Calculated properties

At the r2SCAN level, an O atom (bonded to 4 Zn; 2.82 Å from the defect) at an O vacancy holding two H (charge 0; as two H on metals; the missing O was bonded to 1 Ga and 3 Zn; nearest metals Ga at 1.7 Å, Zn at 2.2 Å, Zn at 2.4 Å, Zn at 2.5 Å and Zn at 3.3 Å) in non-crystalline Ga-Zn oxide of metal composition Ga:Zn = 1:2 (remark: not checked against measurements; a learned potential made the glass; includes a lasting rearrangement of the glass; with the core hole its sign may differ) shows an initial-state O 1s binding energy relative to the average for oxygen in the defect-free film of -0.21 eV and a change in the atom's initial-state O 1s binding energy on introducing the defect of 0.22 eV. According to r2SCAN, Ca on the Ta site in hexagonal TaSi2 (P6_222) (rich limits from the elemental reference phases or the onset of spontaneous vacancy formation, neglecting secondary compound phases) (remark: not checked against measurements) has a heat of solution of bulk calcium at the Ta-rich limit of 3.02 eV and a heat of solution of bulk calcium at the Si-rich limit of 1.64 eV. According to r2SCAN, phosphorus-doped R3m InGaZnO4 with a dopant concentration of 1.4×10²¹ cm⁻³ (11.1% of the indium sites) (gallium and zinc occupying different crystal layers, neutral dopant superlattice, r2SCAN cell parameters of the undoped host, site symmetry m (C_s), SOC excluded) (remark: not checked against measurements; another form is close in energy, and other methods may prefer it) has a calculated band centre of the P s gap band above the VBM of 1.12 eV, a calculated P s gap-state band bottom, measured from the valence-band maximum of 0.83 eV, a calculated upper band edge of the P s-derived gap state, measured from the VBM of 1.18 eV, a degree of filling of the P s level within the gap of 100 % and a share on P of the P s level in the gap of 32 %. At the r²SCAN+rVV10 level, a free-standing (110) film of 6 cation layers cut from tetragonal (P42/nmc) ZrO2 (indexed on a 3.6 × 3.6 × 5.2 Å cell, with 1 × (3 O replaced by 2 N) on each face per 26 Å² cell) (remark: not checked against measurements; it may have no barrier to the lower form; only metastable; the k-mesh can miss a band edge) shows an electron affinity (EA) based on the bulk conduction band edge, averaged over the top and bottom surfaces of 3.71 eV. At the r2SCAN level, an O atom (bonded to 3 In and 1 Zn; 3.99 Å from the defect) at an O vacancy holding one H (charge +1; as H on metal; the missing O was bonded to 4 In; nearest metals In at 2.1 Å, In at 2.3 Å, In at 2.3 Å, In at 2.5 Å and In at 3.1 Å) in a-InGaZnO (In:Ga:Zn = 3:1:1) (remark: not checked against measurements; a learned potential made the glass; without the cell's charged background, about 0.2 eV higher per unit of positive charge; with the core hole its sign may differ) shows an initial-state O 1s binding energy relative to the average for oxygen in the defect-free film of 0.01 eV and a change in the atom's initial-state O 1s binding energy on introducing the defect of -0.08 eV. At the PBEsol on HSE06 geometries level, the complex formed by Nb on the Hf site and F on the O site in monoclinic HfO2 (P2_1/c) (charge -1, spin 1/2, on the O site with 3 Hf at a mean 2.08 Å, about C1 symmetry, nucleus: Hf with 7 O at 2.08 to 2.25 Å, 3.21 Å from the atom with the most spin) (remark: hardly checked against measurements for such a metal; this charge is never the stable one; the isotropic part lacks core polarization) shows a ¹⁷⁷Hf Fermi contact hyperfine interaction of 3.45 MHz and an axial part (A∥ − A_iso)/2 of the ¹⁷⁷Hf hyperfine tensor of -0.96 MHz. According to HSE06 ΔSCF on r²SCAN geometries, the complex formed by Mg on the Ga site and In on the Ga site in wurtzite GaN (charge -1, atom: Mg with 4 N at 2.02 to 2.04 Å, part of the defect) (remark: such values missed their lab check, which had only other elements; the frozen core may make Mg's shifts 10 to 20% too large) has a Mg 2p core-level binding energy shift relative to substitutional Mg on the Ga site in charge state -1 of -0.04 eV. According to HSE06 on r²SCAN geometries, an O atom (bonded to 3 In and 1 Zn; 2.65 Å from the defect) at two interstitial H from a split H2 (charge 0; as one H on metal and a hydroxyl; the metals nearest to either H are Zn at 1.6 Å, Zn at 2.4 Å, In at 2.5 Å, Zn at 2.6 Å and In at 2.7 Å) in non-crystalline In-Zn oxide of metal composition In:Zn = 2:1 (remark: such values missed their lab check; a learned potential made the glass) has a nuclear quadrupole coupling constant C_Q of ¹⁷O of -1.84 MHz. According to rev-vdW-DF2, SiHI2 adsorption on the Ru/Si-terminated CsCl-type RuSi(110) surface bearing 14.4 F per nm² (A = 0.97 nm²) (remark: the surface itself rearranges; the layer rearranges into a lower form than its reference; an adsorbed state may be short-lived; the layer has a lower arrangement that the search missed; the search may have missed a lower arrangement of the layer; may include a further rebuilding of the surface; the layer is metastable) has a net adsorbate charge (Bader partitioning of the electron density) of 0.47 e, a ΔWF on adsorption of -1.00 eV and a highest harmonic wavenumber of the adsorbate of 2233 cm^-1. At the r2SCAN level, Co replacing Si at the (114)[1-10] STGB in C11b WSi2 (solute on the Si site 1.7 Å away from the interface plane, boundary area of 0.82 nm² per solute atom) (remark: not checked against measurements; may not be fully relaxed) shows an impurity segregation energy with respect to a substitutional lattice site in bulk WSi2 (negative if bound) of -1.22 eV. At the r2SCAN level, the complex formed by N on the As site and antisite As on the Ga sublattice in zinc-blende GaAs (F-43m) (charge 0, C3v symmetry, local vibrational mode: the 2nd highest of 2) (remark: may lie within the host's longitudinal optical band) shows a harmonic wavenumber shift Δν for ¹⁵N-for-¹⁴N substitution at the defect's nitrogen atom of -2.1 cm^-1. According to PW6B95-D3(BJ)//ωB97X-D3(BJ), the gas-phase ligand exchange RhCl3 + GeH4 → RhHCl2 + GeH3Cl (remark: not checked against measurements; a ground state's spin is unsure; a lower saddle may exist) has an enthalpy of the singlet transition state for step 2 of 2 relative to the separated reactants at 298 K of -83.6 kJ/mol.